First-principles data

hexagonal CaGa4Al (#191) was studied in r2SCAN, where its mean Bader atomic volume of calcium equals 14.1 Å^3, its mean Bader atomic volume of gallium equals 21.2 Å^3 and its mean Bader atomic volume of aluminum equals 15.2 Å^3.
tetragonal MgCu4Al3 (#123) was studied in r2SCAN, where its mean Bader atomic volume of magnesium equals 5.2 Å^3, its mean Bader atomic volume of copper equals 18.6 Å^3 and its mean Bader atomic volume of aluminum equals 9.0 Å^3.
Within r2SCAN, tetragonal Ni2CuGa2 (#127) is found to have a mean Bader atomic volume of nickel of 12.3 Å^3, a mean Bader atomic volume of copper of 13.2 Å^3 and a mean Bader atomic volume of gallium of 12.2 Å^3.
AgVP2S6 (P2/c) was studied in r²SCAN+rVV10, where its mean Bader atomic volume of silver equals 18.3 Å^3, its mean Bader atomic volume of vanadium equals 9.9 Å^3, its mean Bader atomic volume of phosphorus equals 10.7 Å^3 and its mean Bader atomic volume of sulfur equals 25.9 Å^3.
CoC34O4 (R-3m) was studied in r²SCAN+rVV10, where its mean Bader atomic volume of cobalt equals 10.8 Å^3, its mean Bader atomic volume of carbon equals 10.0 Å^3 and its mean Bader atomic volume of oxygen equals 19.7 Å^3.
Within r²SCAN+U, Ca2Mn2O5 (Cm) is found to have a mean Bader atomic volume of calcium of 11.6 Å^3, a mean Bader atomic volume of manganese of 9.2 Å^3 and a mean Bader atomic volume of oxygen of 13.8 Å^3.
orthorhombic CrAl2 (#63) was studied in r2SCAN, where its mean Bader atomic volume of chromium equals 16.5 Å^3 and its mean Bader atomic volume of aluminum equals 12.9 Å^3.
trigonal Cs3Rb(SeO3)2 (#164) was studied in r²SCAN+rVV10, where its mean Bader atomic volume of cesium equals 36.2 Å^3, its mean Bader atomic volume of rubidium equals 23.4 Å^3, its mean Bader atomic volume of selenium equals 21.1 Å^3 and its mean Bader atomic volume of oxygen equals 17.4 Å^3.